compound, space group, functional, result
TiSn(PO4)2, "P21/m, #11", r2SCAN, heat of formation -2.43 eV/atom
Mg3Cu8Sn, "R3m, #160", r2SCAN, "abs. cross section per particle volume (small sphere in water, 400–700 nm) 17 μm²/μm³; abs. cross section per particle volume (small sphere in water, 700–1350 nm) 4.4 μm²/μm³"